First-principles data

Formula; Space group; Method; Result
Sm₂Ti₂O₅S₂; No. 139; DFT (r2SCAN); "electrons per atom (filled shells, Sm 5d) 1.6; band centre from the valence band top (filled shells, Sm 5d) -3.51 eV; electrons per atom (filled shells, Ti 3d) 2.0; band centre from the valence band top (filled shells, Ti 3d) -4.74 eV; electrons per atom (filled shells, O 2p) 4.9; band centre from the valence band top (filled shells, O 2p) -3.91 eV"
Ba₂RuRhGa₆; No. 71; DFT (r2SCAN); "reflectance (450 nm) 50 %; reflectance (550 nm) 48 %; reflectance (633 nm) 50 %; reflectance (650 nm) 51 %"
La₂Ru₁₂P₇; No. 174; DFT (r2SCAN); formation energy -0.79 eV/atom
Sc3Zr2Bi3; P63/mcm; DFT (r2SCAN); resistivity times mean free path along worst axis 33.6 ×10⁻¹⁶ Ω m²
Ca₂PtAu₃Ga₄; No. 115; DFT (r2SCAN); "nearest neighbours (Au–Ga) 2.52 Å; nearest neighbours (Pt–Ga) 2.55 Å; nearest neighbours (Ca–Au) 3.27 Å"
La₂Au₃Zn₅; No. 72; DFT (r2SCAN); "mean Bader basin volume (La) 22.4 Å³; mean Bader basin volume (Au) 25.9 Å³; mean Bader basin volume (Zn) 16.1 Å³"
CaBi₂F₈; No. 12; r²SCAN shifted to the HSE06 gap + SOC; "refractive index at 589 nm (nearly perpendicular to the ab plane) 1.78; refractive index at 589 nm (at 9° from a) 1.81; refractive index at 589 nm (along b) 1.83"
Na₄PaF₁₀; No. 83; r²SCAN shifted to the HSE06 gap; "onset of direct absorption at 1 per μm 4.60 eV; theoretical onset above band gap 0.72 eV; onset of direct absorption at 10 per μm 4.75 eV; direct absorption at 589 nm 0.00 per μm; efficiency of an ideal solar cell 0.5 μm thick by direct absorption 0.0 %"